DFT results

| formula | system | functional | remark | result |
|---|---|---|---|---|
| clean Ru(0001) | tetrakis(tert-butoxo)hafnium adsorbed on a full inhibitor layer of trimethoxy(propyl)silane (bound by Si(nPr)(OMe)3 → SiC6H15O3* + ½ H2; 1.9 per nm²), 1.57 nm² cell | transition-state theory on optB88-vdW//r2SCAN+rVV10 | not checked against measurements; with estimated vibrations | activation energy for molecular desorption from the Arrhenius equation at 250 °C 1.22 eV; log10 k_des (k_des in s⁻¹) for desorption of the intact molecule at 150 °C 6.3; log10 k_des (k_des in s⁻¹) for desorption of the intact molecule at 250 °C 9.1; log10 k_des (k_des in s⁻¹) for desorption of the intact molecule at 350 °C 11.0 |
| amorphous Al2O3 with 7.2 OH per nm², carrying the product of Mo(cht)(CO)3 → Mo(cht)(CO)2* + CO | H2 adsorbed, 1.11 nm² cell | transition-state theory on HSE06-D3(BJ)//r2SCAN+rVV10 | not checked against measurements; one patch of a glass that a learned potential made; the slab has a lower form | activation energy for molecular desorption from the Arrhenius equation at 250 °C 0.06 eV; log10 k_des (k_des in s⁻¹) for desorption of the intact molecule at 150 °C 12.6; log10 k_des (k_des in s⁻¹) for desorption of the intact molecule at 250 °C 12.7; log10 k_des (k_des in s⁻¹) for desorption of the intact molecule at 350 °C 12.8; log10 k_des (k_des in s⁻¹) for desorption of the intact molecule at 450 °C 12.9 |
| amorphous SiO2 with 4.1 OH per nm² | (cyclopentadienyl)indium adsorbed on a full inhibitor layer of (dimethylamino)trimethylsilane (bound by SiMe3(NMe2) + H* → SiC3H9* + C2H7N; 2.8 per nm²), less one molecule per cell,, 1.45 nm² cell | transition-state theory on optB88-vdW//r2SCAN+rVV10 | not checked against measurements; one patch of a glass that a learned potential made; the slab has a lower form; with estimated vibrations | activation energy for molecular desorption from the Arrhenius equation at 250 °C 0.65 eV; log10 k_des (k_des in s⁻¹) for desorption of the intact molecule at 150 °C 8.4; log10 k_des (k_des in s⁻¹) for desorption of the intact molecule at 250 °C 9.9; log10 k_des (k_des in s⁻¹) for desorption of the intact molecule at 350 °C 10.9 |
| W(110), with half a layer of O in threefold hollows (2×1) | HfCl4 adsorbed, 1.13 nm² cell | transition-state theory on r2SCAN+rVV10 | not checked against measurements | activation energy for molecular desorption from the Arrhenius equation at 250 °C 2.06 eV; log10 of the pre-exponential factor for molecular desorption in s⁻¹ at 250 °C 17.2; log10 k_des (k_des in s⁻¹) for desorption of the intact molecule at 150 °C -7.4; log10 k_des (k_des in s⁻¹) for desorption of the intact molecule at 250 °C -2.7; log10 k_des (k_des in s⁻¹) for desorption of the intact molecule at 350 °C 0.5; log10 k_des (k_des in s⁻¹) for desorption of the intact molecule at 450 °C 2.8 |
| clean Mo(110) | MoOCl4 adsorbed on a full inhibitor layer of butylphosphonic acid (bound by BuPO3H2 → PC4H10O3* + ½ H2; 5.9 per nm²), less one molecule per cell,, 1.54 nm² cell | transition-state theory on r2SCAN+rVV10 | not checked against measurements; each molecule is taken to wait as the bound ion; the adsorbed precursor is ionized, so this holds only at about one per cell; the reference layer relaxed to a lower form; with estimated vibrations | activation energy for molecular desorption from the Arrhenius equation at 400 °C 2.51 eV; log10 of the pre-exponential factor for molecular desorption in s⁻¹ at 400 °C 16.6; log10 k_des (k_des in s⁻¹) for desorption of the intact molecule at 250 °C -7.6; log10 k_des (k_des in s⁻¹) for desorption of the intact molecule at 400 °C -2.2; log10 k_des (k_des in s⁻¹) for desorption of the intact molecule at 550 °C 1.2 |
| clean Cu(111) | RuO4 adsorbed on a full inhibitor layer of CF3COOH (bound by CF3COOH → C2O2F3* + ½ H2; 6.1 per nm²), less one molecule per cell,, 1.48 nm² cell | transition-state theory on r2SCAN+rVV10 | not checked against measurements; the inhibitors move aside, over an unknown barrier; with estimated vibrations | activation energy for molecular desorption from the Arrhenius equation at 250 °C 3.50 eV; log10 of the pre-exponential factor for molecular desorption in s⁻¹ at 250 °C 17.0; log10 k_des (k_des in s⁻¹) for desorption of the intact molecule at 150 °C -24.7; log10 k_des (k_des in s⁻¹) for desorption of the intact molecule at 250 °C -16.7; log10 k_des (k_des in s⁻¹) for desorption of the intact molecule at 350 °C -11.3 |
| amorphous Si3N4 film surface with NH2 and NH site densities of 4.3 and 4.3 nm⁻², respectively | (benzene)(1,3-cyclohexadiene)ruthenium adsorbed on a full inhibitor layer of acetylacetone (enol) (bound by Hacac + NH2* → C5H7O2* + NH3; 3.4 per nm²), less one molecule per cell,, 1.16 nm² cell | transition-state theory on r2SCAN+rVV10 | not checked against measurements; one patch of a glass that a learned potential made; the slab has a lower form; with estimated vibrations | activation energy for molecular desorption from the Arrhenius equation at 250 °C 0.58 eV; log10 of the pre-exponential factor for molecular desorption in s⁻¹ at 250 °C 17.9; log10 k_des (k_des in s⁻¹) for desorption of the intact molecule at 150 °C 11.0; log10 k_des (k_des in s⁻¹) for desorption of the intact molecule at 250 °C 12.4 |
| a-HfO2 with an OH site density of 6.7 sites/nm² | tetrakis(dimethylamido)hafnium adsorbed on a full inhibitor layer of methoxytrimethylsilane (bound by SiMe3(OMe) + H* → SiC3H9* + CH4O; 2.5 per nm²), less one molecule per cell,, 1.19 nm² cell | transition-state theory on ωB97M-V//r2SCAN+rVV10 | not checked against measurements; one patch of a glass that a learned potential made; with estimated vibrations | activation energy for molecular desorption from the Arrhenius equation at 250 °C 1.01 eV; log10 k_des (k_des in s⁻¹) for desorption of the intact molecule at 150 °C 7.0; log10 k_des (k_des in s⁻¹) for desorption of the intact molecule at 250 °C 9.3; log10 k_des (k_des in s⁻¹) for desorption of the intact molecule at 350 °C 10.9 |